Calculations on a shorted capacitor of wurtzite ZnO (0001) between Ti(0001) electrodes (8 cation planes thick, hcp Ti strained to fit the film, single domain, at the interface that the polarization points away from) with r2SCAN+rVV10 (remark: not checked against measurements; an electrode reconstructed; an interface reacted) yield a surface density of contacts between the film's O and the electrode's Ti of 44.3 per nm², a minimum distance between O in the film and Ti in the electrode of 1.91 angstrom, an average O(film)–Ti(electrode) contact distance of 2.01 angstrom, a surface density of contacts between the film's Zn and the electrode's Ti of 22.2 per nm², a minimum distance between Zn in the film and Ti in the electrode of 2.70 angstrom and an average Zn(film)–Ti(electrode) contact distance of 2.86 angstrom.